Simulation summary

[r2SCAN+rVV10] TiGe2N4 [Pnma]: density ρ = 4.89 g cm⁻³, energy relative to competing phases = 58 meV/atom, cohesive energy = 5.29 eV/atom
[r²SCAN] Ba₆Bi₂O₁₁ [P1, #1]: density ρ = 6.66 g cm⁻³, energy relative to competing phases = -44 meV/atom, cohesive energy = 4.83 eV/atom
[r2SCAN+rVV10] CuInAsO₅ [P4/nmm, #129]: density ρ = 5.42 g cm⁻³, energy relative to competing phases = 310 meV/atom, cohesive energy = 4.15 eV/atom, Fermi-level density of states = 0.21 per eV per atom
[r2SCAN+rVV10] Y₂FeS₄ [P-1, #2]: density ρ = 4.22 g cm⁻³, energy relative to competing phases = 39 meV/atom, cohesive energy = 5.55 eV/atom, Fermi-level density of states = 0.13 per eV per atom
[r²SCAN] Co₈AlSi₄ [R-3m, #166]: density ρ = 7.33 g cm⁻³, energy relative to competing phases = 32 meV/atom, cohesive energy = 4.97 eV/atom, Fermi-level density of states = 0.53 per eV per atom
[r²SCAN] Sc3Ti12MnC16 [Im-3m]: density ρ = 4.75 g cm⁻³, energy relative to competing phases = 109 meV/atom, cohesive energy = 6.81 eV/atom, Fermi-level density of states = 0.22 per eV per atom
[r2SCAN+rVV10] SnMo₃SiN₅ [P-3, #147], nonmagnetic calculation: density ρ = 7.08 g cm⁻³, cohesive energy = 5.64 eV/atom, Fermi-level density of states = 0.321 per eV per atom
[r²SCAN] LiReO4 [P1]: density ρ = 4.25 g cm⁻³, cohesive energy = 5.39 eV/atom; vs experiment: LiReO4 (phase not stated): density = 4.61 g/cm³
[r²SCAN] dimagnesium silicate [I4/mmm, #139]: density ρ = 3.67 g cm⁻³, energy relative to competing phases = 386 meV/atom, cohesive energy = 5.47 eV/atom; vs experiment: Mg2SiO4 (forsterite, Pnma): density = 3.22 g/cm³ (specific gravity)
[r²SCAN] SrCaSi [Pnma, #62]: density ρ = 2.56 g cm⁻³, energy relative to competing phases = 61 meV/atom, cohesive energy = 3.34 eV/atom
[r²SCAN] Mn₈Si [Cmcm, #63]: density ρ = 6.71 g cm⁻³, energy relative to competing phases = 41 meV/atom, cohesive energy = 3.47 eV/atom, Fermi-level density of states = 0.52 per eV per atom
[r²SCAN] SrCrCoPdP₃ [Cmcm, #63]: density ρ = 5.52 g cm⁻³, energy relative to competing phases = 189 meV/atom, cohesive energy = 4.08 eV/atom, Fermi-level density of states = 0.53 per eV per atom
[r²SCAN] PtTiTe4 [P2/m]: density ρ = 7.20 g cm⁻³, cohesive energy = 3.78 eV/atom, Fermi-level density of states = 0.437 per eV per atom
[r2SCAN+rVV10] HoGaBr₆ [P-1, #2]: density ρ = 4.46 g cm⁻³, energy relative to competing phases = 5 meV/atom
[r2SCAN+U] Sr₂Ti₂AsF₅ [R-3m, #166]: density ρ = 4.21 g cm⁻³, energy relative to competing phases = 1 meV/atom
[r²SCAN] ScAgC [I4/mmm, #139]: density ρ = 5.44 g cm⁻³, energy relative to competing phases = 296 meV/atom, cohesive energy = 4.94 eV/atom, Fermi-level density of states = 0.17 per eV per atom
[r²SCAN] CaBi₂ZrS₆ [P2₁/m, #11]: density ρ = 5.38 g cm⁻³, energy relative to competing phases = 90 meV/atom, cohesive energy = 4.16 eV/atom
[r2SCAN+U] MgMnScO4 [P212121]: density ρ = 3.96 g cm⁻³, energy relative to competing phases = 39 meV/atom
[r²SCAN] PtHfIrO₆ [Pmn2₁, #31]: density ρ = 10.82 g cm⁻³, energy relative to competing phases = 29 meV/atom, cohesive energy = 5.79 eV/atom, Fermi-level density of states = 0.18 per eV per atom
[r²SCAN] MgAl₂GeN₄ [Pmn2₁, #31]: density ρ = 3.89 g cm⁻³, cohesive energy = 5.17 eV/atom
[r²SCAN] HfTaN₃ [Pnma, #62]: density ρ = 11.70 g cm⁻³, energy relative to competing phases = 49 meV/atom, cohesive energy = 7.24 eV/atom
[r2SCAN+U+rVV10] TiSbO₂ [C2/c, #15], nonmagnetic calculation: density ρ = 5.23 g cm⁻³, Fermi-level density of states = 0.002 per eV per atom
[r2SCAN+rVV10] In2SnTe [R3m]: density ρ = 5.48 g cm⁻³, energy relative to competing phases = 62 meV/atom, cohesive energy = 2.97 eV/atom, Fermi-level density of states = 0.12 per eV per atom
[r²SCAN] FeSiB [C2/m]: density ρ = 5.25 g cm⁻³, energy relative to competing phases = 58 meV/atom, cohesive energy = 5.35 eV/atom, Fermi-level density of states = 0.09 per eV per atom